crystal; space group; functional; remark; maximum local spin moment [μ_B]
tetragonal CeGa2Ni2; I4/mmm, #139; WC; doubtful; 0.427